Within r²SCAN, Ge_Sn in cubic inverse perovskite Ba₃SnN (1 in every 8 substituted) is found to have a substitutional energy of 0.71 eV.